DFT results

HSE06 predicts that tetragonal Tl2BaSnSe4 (space group No. 121) has a calculated band gap of 1.4 eV.
DD-r²SCANH with spin-orbit coupling gives orthorhombic Ba2NbO3N (space group No. 63) a calculated band gap of 1.9 eV.